r2SCAN predicts that Ca2ZrPt4Ga3 in P-4m2 has a mean Bader charge (Ca) of 1.44 e, a mean Bader charge (Zr) of 1.62 e, a mean Bader charge (Pt) of -1.35 e and a mean Bader charge (Ga) of 0.30 e. r2SCAN predicts that La2Co3Ge5 in Ibam has a mean Bader charge (La) of 1.49 e, a mean Bader charge (Co) of -0.32 e and a mean Bader charge (Ge) of -0.40 e. r2SCAN predicts that LaNi9Ge2 in I41/amd has a mean Bader charge (La) of 1.56 e, a mean Bader charge (Ni) of -0.19 e and a mean Bader charge (Ge) of 0.07 e. r2SCAN gives As4Mn6Y in P-6m2 a mean Bader charge (Y) of 1.71 e, a mean Bader charge (Mn) of 0.65 e and a mean Bader charge (As) of -1.40 e. r2SCAN predicts that AlF9Sc2 in P-3m1 has a mean Bader charge (Sc) of 2.30 e, a mean Bader charge (Al) of 2.65 e and a mean Bader charge (F) of -0.81 e. r2SCAN gives HfMnTa in Imma a mean Bader charge (Hf) of 1.22 e, a mean Bader charge (Ta) of -0.39 e and a mean Bader charge (Mn) of -0.83 e. r2SCAN predicts that Y2Rh3Al9 in C2/c has a mean Bader charge (Y) of 1.53 e, a mean Bader charge (Rh) of -4.27 e and a mean Bader charge (Al) of 1.08 e. r2SCAN gives BaGaGdO7Zn3 in P6_3mc a mean Bader charge (Ba) of 1.61 e, a mean Bader charge (Gd) of 2.18 e, a mean Bader charge (Zn) of 1.26 e, a mean Bader charge (Ga) of 1.89 e and a mean Bader charge (O) of -1.35 e.